We ran r2SCAN+rVV10 with HSE06 band edges on Mg₂Ge(110) covered by Cu₂CdSnTe₄(001) and found that its valence offset (film less substrate) is -0.18 eV and its conduction offset (film less substrate) is -0.09 eV. We ran r2SCAN on nickel interstitial defect at the interface of SiO₂ with silicon (001), abrupt model (impurity sheet density 1.69×10¹⁴ cm⁻²) (remark: an idealized interface; this method failed its lab check) and found that its segregation energy (from the interior of Si) is -0.08 eV and its potential step from the dopant (rise of SiO2's bands against Si's) is -0.03 eV. When AuSn on GaAs(001) is calculated with r2SCAN with HSE06 band edges (remark: this method failed its lab check), the electron barrier is 0.61 eV and the hole barrier is 0.62 eV. We ran r2SCAN on the interface between Pd₂As and β-Ga₂O₃(2̄01) and found that its interface energy is 1.60 J/m².